Simulation summary

RPBE//rev-vdW-DF2 predicts that the reaction Ru(EtCp)(dmpd)* → Ru(cyclo[C(CHCH3)CHCHCHCH])(dmpd)* + H* on Ru(0001) precovered with 5.0 O per nm² (1.59 nm² cell, dmpd: 2,4-dimethylpentadienyl) (remark: the barrier may be too high, as the path starts above the reactants' lowest state; the reactant is unbound in this method, so this means little) has an activation barrier from the adsorbed reactant of 1.19 eV.
r²SCAN+rVV10//rev-vdW-DF2 predicts that the reaction Mo(CH2CHCH2)(CO)2* → Mo(CO)2* + CH2CHCH2* on Mo(321) (remark: the same calculation in rev-vdW-DF2 missed its lab check; the barrier may be far too high, as the path may not begin at the reactant's lowest pose; DFT didn't follow the whole path) has an activation barrier from the adsorbed reactant of 1.02 eV.